DFT results

When ZnCdS2 in P3m1 (+3% [11-20] uniaxial strain, lateral dimensions fixed) is calculated with PW91, the hole effective mass (harmonic mean over directions) is 0.398 m_e, the E(ε) − E(0) is 5.889 meV/atom and the uniaxial stress (tension positive) is 2.553 GPa.
We ran r2SCAN meta-GGA on Ti2BiKO6 in Pmm2 (remark: doubtful) and found that its hole effective mass (harmonic mean over directions) is 1.528 m_e.
When a 2D sheet of Mo2W2Se3STe4 (strained +1% along both in-plane axes) is calculated with r2SCAN meta-GGA, the hole effective mass (harmonic mean over directions) is 5.049 m_e, the E(ε) − E(0) is 2.491 meV/atom and the avg. in-plane σ2D (tension > 0) is 1.247 N/m.
We ran revPBE on ilmenite lithium niobate and found that its hole effective mass (harmonic mean over directions) is 2.005 m_e.
We ran GGA-PBE on Cu2GeO2 in C2/c (remark: doubtful) and found that its hole effective mass (harmonic mean over directions) is 1.428 m_e.
When K3NaCr2O8 in P-3m1 (+2% biaxial strain in the (10-10) plane) is calculated with LAK, the hole effective mass (harmonic mean over directions) is 3.330 m_e.
When perovskite strontium stannate in Pnma is calculated with GGA-PBEsol, the hole effective mass (harmonic mean over directions) is 1.905 m_e.
We ran r2SCAN meta-GGA on Zn5Se2Te3 in Cm and found that its hole effective mass (harmonic mean over directions) is 0.255 m_e.
When Mn2Na2AsSb in P4mm (uniaxially strained by +2.4% along [110]) is calculated with GGA-PBEsol (remark: doubtful: the gap is so narrow that the bands may be inverted), the hole effective mass (harmonic mean over directions) is 0.447 m_e.
When CdZn4S4Se in R3m (+1.5% biaxial strain in the (0001) plane, other dimensions held) is calculated with GGA-PBE, the hole effective mass (harmonic mean over directions) is 0.342 m_e.
When Zr3HfSe8 in P-43m is calculated with AM05 (remark: doubtful), the hole effective mass (harmonic mean over directions) is 0.348 m_e.
We ran GGA-PBE on SnGeSiO6 in P2 (remark: doubtful) and found that its hole effective mass (harmonic mean over directions) is 2.530 m_e.
We ran rev-vdW-DF2 on Hf3SSe5 in R3 and found that its hole effective mass (harmonic mean over directions) is 0.303 m_e.
We ran GGA-PBEsol on Pb2SSe in P-4m2 (remark: doubtful) and found that its hole effective mass (harmonic mean over directions) is 0.587 m_e.
When Al4P3As in I-42m ((001) biaxial strain, ε∥ = +1%, ε⊥ = 0) is calculated with rSCAN, the hole effective mass (harmonic mean over directions) is 0.388 m_e, the E(ε) − E(0) is 2.447 meV/atom and the avg. in-plane stress (+ = tension) is 1.894 GPa.
When Mo3WO12 in Pm is calculated with rev-vdW-DF2, the hole effective mass (harmonic mean over directions) is 1.739 m_e.
When InGaAlP3 in P3m1 is calculated with r2SCAN meta-GGA, the hole effective mass (harmonic mean over directions) is 0.274 m_e.
When AlScLa2O6 in I4/m (uniaxially strained by -1% along [100]) is calculated with GGA-PBEsol, the hole effective mass (harmonic mean over directions) is 0.949 m_e, the E(ε) − E(0) is 0.991 meV/atom and the uniaxial stress (tension positive) is -2.488 GPa.
We ran GGA-PBEsol on sodium chromite in C2/m (uniaxially strained by +3% along [001]) and found that its hole effective mass (harmonic mean over directions) is 2.362 m_e, its largest local magnetic moment (spin contribution) is 2.679 μ_B, its E(ε) − E(0) is 4.687 meV/atom and its uniaxial stress (tension positive) is 5.121 GPa.
When La4Ti3O12 in R-3 (-1.5% biaxial strain in the (0001) plane) is calculated with GGA-PBEsol (remark: doubtful), the hole effective mass (harmonic mean over directions) is 2.774 m_e.
We ran r2SCAN meta-GGA on Zn5HgSe6 in Pm (+1% isotropic strain within the (001) plane) and found that its hole effective mass (harmonic mean over directions) is 0.265 m_e, its E(ε) − E(0) is 1.639 meV/atom and its avg. in-plane stress (+ = tension) is 1.178 GPa.
We ran r2SCAN meta-GGA on Ge3SiO8 in Cmmm (+1.5% isotropic strain within the (100) plane) and found that its hole effective mass (harmonic mean over directions) is 1.310 m_e, its E(ε) − E(0) is 8.146 meV/atom and its avg. in-plane stress (+ = tension) is 10.03 GPa.
When Ba2BiTaO6 in R-3 is calculated with r2SCAN meta-GGA (remark: doubtful), the hole effective mass (harmonic mean over directions) is 0.411 m_e.
We ran r2SCAN meta-GGA on Zn2Hg3CdTe6 in P3m1 (remark: doubtful: the gap is so narrow that the bands may be inverted) and found that its hole effective mass (harmonic mean over directions) is 0.079 m_e.